{"formula": "hexagonal WO3", "sg": "P6/mmm", "case": "Ti on the W site (TiW), 16.7% Ti", "xc": "N12", "total spin magnetic moment of the cell [μB]": 0.000, "largest single-site spin moment (m_max) [μB]": 0.000}